When layered hexagonal (held flat) GaN with Ca on 16.7% of the cation sites and Ti on 16.7% of the cation sites (stress-free, one quasi-random Ga32Ca8Ti8N48 cell) is calculated with LDA (remark: not checked against measurements), the unit-cell dimension a is 3.423 Å and the c lattice parameter is 4.546 Å.